When the reaction Si-N-H* + WF6 → Si-N-WF5* + HF (next cycle's ligand exchange; following N-H* + SiCl4 → N-SiCl3* + HCl and then N-SiCl3* + NH3 → N-SiCl2(NH2)* + HCl and then N-SiCl2(NH2)* + NH3 → N-SiCl(NH2)2* + HCl and then N-SiCl(NH2)2* + NH3 → N-Si(NH2)3* + HCl; the grafted Si is bonded to one NH of the surface) on (0001) face of β-Si₃N₄ bearing 6.0 NH₂ and 6.0 NH per 100 Å² (in-plane supercell area of 1.50 nm²) is calculated with r2SCAN+rVV10, the length of the new W-N bond in the product is 1.98 Å.